Simulation summary

GaSb(111)A [F4̄3m] with a CsO(010) [Immm] overlayer
functional: r²SCAN+rVV10
work of separation: 0.71 J/m²
shortest distance across: 2.04 Å
interface dipole: -2.45 eV

Ga₂O₃(101̄1) [R3̄c] with a Sr₂Ge(100) [Pnma] overlayer
functional: r²SCAN+rVV10
work of separation: 2.15 J/m²
shortest distance across: 2.31 Å
interface dipole: -2.88 eV

GaN(112̄0) [P6₃mc] with a BaNbO₃(111) [Pm3̄m] overlayer
functional: r²SCAN+rVV10
remark: this method failed a lab check: work of separation
work of separation: 2.71 J/m²

CaGeN₂(100) [I4̄2d] with a ZrO₂(100) [P4₂/nmc] overlayer
functional: r²SCAN+rVV10
work of separation: 2.13 J/m²
shortest distance across: 2.12 Å
interface dipole: -0.55 eV

P3121 Te(10-10) on R-3m GaGeTe(0001)
functional: r²SCAN+rVV10
work of separation: 0.25 J/m²
shortest distance across: 3.66 Å
interface dipole: 0.07 eV

P4/mmm MnGa(001) on P4/nmm BiOCl(001)
functional: r²SCAN+rVV10
remark: this method failed a lab check: work of separation
work of separation: 0.51 J/m²

BaTiO₃(100) [P4mm] with a HfO₂(001) [P4₂/nmc] overlayer
functional: r²SCAN+rVV10
work of separation: 1.60 J/m²
shortest distance across: 1.92 Å
interface dipole: 0.72 eV

InGaZnO₄(112̄0) [R3m] with a SrS(100) [Fm3̄m] overlayer
functional: r²SCAN+rVV10
work of separation: 0.74 J/m²
shortest distance across: 2.47 Å
interface dipole: -1.15 eV

HfS₂(0001) [P3̄m1] with a Ca₃VN₃(010) [Cmcm] overlayer
functional: r²SCAN+rVV10
work of separation: 0.96 J/m²
shortest distance across: 2.99 Å
interface dipole: -3.21 eV

Po(110) [Pm3̄m] with a B₁₃C₂(011̄2) [R3̄m] overlayer
functional: r²SCAN+rVV10
work of separation: 1.75 J/m²
shortest distance across: 2.38 Å
contact potential: 0.41 eV

Rh(001) deposited on MoN(101̄1)
functional: r²SCAN+rVV10
work of separation: 4.37 J/m²
work of adhesion (at most twice the metal's surface energy): 4.37 J/m²
contact angle: 65 degrees
spacing: 1.89 Å

YSi₂(001) [I4₁/amd] with a HfIr₃(100) [Pm3̄m] overlayer
functional: r²SCAN+rVV10
work of separation: 6.69 J/m²
shortest distance across: 2.33 Å
contact potential: 0.69 eV

CdTe(110) [F4̄3m] with a MgAu(110) [Pm3̄m] overlayer
functional: r²SCAN+rVV10
remark: this method failed a lab check: work of separation
work of separation: 0.90 J/m²

InGaO₃(0001) [P6₃/mmc] with a Bi₂O₂Te(112) [I4/mmm] overlayer
functional: r²SCAN+rVV10
work of separation: 0.71 J/m²
shortest distance across: 2.23 Å
interface dipole: 0.21 eV

Ag(111) deposited on V-terminated VB₂(0001)
functional: r²SCAN+rVV10
work of separation: 3.24 J/m²
work of adhesion (at most twice the metal's surface energy): 2.48 J/m²
contact angle: 0 degrees
spacing: 2.23 Å

Fm-3m CoSi2(111) on R-3m KNdTe2(10-14)
functional: r²SCAN+rVV10
remark: this method failed a lab check: work of separation
work of separation: 0.79 J/m²

Fm-3m ScSe(100) on Cmcm Gd3NbO7(010)
functional: r²SCAN+rVV10
remark: this method failed a lab check: work of separation
work of separation: 0.91 J/m²

Ti(0001) on ZnF2(100) (rutile structure)
functional: r²SCAN+rVV10
remark: the interface didn't stay intact; this method failed its lab check
work of separation: 3.27 J/m²
work of adhesion (at most twice the metal's surface energy): 3.27 J/m²
contact angle: 69 degrees

TiAl(001) [P4/mmm] with an AuSn(101̄0) [P6₃/mmc] overlayer
functional: r²SCAN+rVV10
work of separation: 3.31 J/m²
shortest distance across: 2.73 Å
contact potential: -0.31 eV

CaF₂(110) [Fm3̄m] with a LaOS(201) [Cmce] overlayer
functional: r²SCAN+rVV10
work of separation: 0.79 J/m²
shortest distance across: 2.19 Å
interface dipole: 0.88 eV

Ir(111) deposited on BaWO₄(101)
functional: r²SCAN+rVV10
remark: this method failed a lab check: a work of adhesion's change between two substrates
work of separation: 0.61 J/m²
work of adhesion (at most twice the metal's surface energy): 0.61 J/m²
contact angle: 142 degrees

Sn(100) deposited on Ta₂C(011̄1)
functional: r²SCAN+rVV10
work of separation: 2.33 J/m²
work of adhesion (at most twice the metal's surface energy): 1.19 J/m²
contact angle: 0 degrees
spacing: 2.46 Å

W(110) deposited on Ta₂Si(112)
functional: r²SCAN+rVV10
work of separation: 4.80 J/m²
work of adhesion (at most twice the metal's surface energy): 4.80 J/m²
contact angle: 77 degrees
spacing: 2.11 Å

F-43m GaN(110) on P63/mmc MoTe2(0001)
functional: r²SCAN+rVV10
work of separation: 0.49 J/m²
shortest distance across: 3.03 Å
interface dipole: 0.66 eV

NbN(101̄0) [P6̄m2] with a TiAlN₂(001) [P4/mmm] [rock salt (100)] overlayer
functional: r²SCAN+rVV10
work of separation: 4.24 J/m²
shortest distance across: 1.89 Å
contact potential: -3.09 eV

Fm-3m NdSe(100) on Pnma Cr3C2(101)
functional: r²SCAN+rVV10
work of separation: 2.51 J/m²
shortest distance across: 2.36 Å
contact potential: -1.93 eV

MgSiAs₂(101) [I4̄2d] with a TiAl(110) [P4/mmm] overlayer
functional: r²SCAN+rVV10
remark: this method failed a lab check: work of separation
work of separation: 1.75 J/m²

Nb(110) deposited on C-terminated Ti₃AlC(001)
functional: r²SCAN+rVV10
work of separation: 3.99 J/m²
work of adhesion (at most twice the metal's surface energy): 3.99 J/m²
contact angle: 53 degrees
spacing: 1.81 Å

P-3m1 Mg3Nb6O11(10-10) on I4/mcm BaTe2(101)
functional: r²SCAN+rVV10
work of separation: 1.48 J/m²
shortest distance across: 2.60 Å
interface dipole: -0.60 eV

I-42m Cu2CdGeSe4(001) on I41/amd BaCu2O2(001)
functional: r²SCAN+rVV10
work of separation: 1.07 J/m²
shortest distance across: 1.90 Å
interface dipole: 1.41 eV

Cd(0001) on Sc2O3(110) (bixbyite structure)
functional: r²SCAN+rVV10
remark: this method failed a lab check: a work of adhesion's change between two substrates
work of separation: 0.71 J/m²
work of adhesion (at most twice the metal's surface energy): 0.71 J/m²
contact angle: 57 degrees

HoHg(110) [Pm3̄m] with a FeRh(110) [Pm3̄m] overlayer
functional: r²SCAN+rVV10
work of separation: 3.21 J/m²
shortest distance across: 2.54 Å
contact potential: 1.07 eV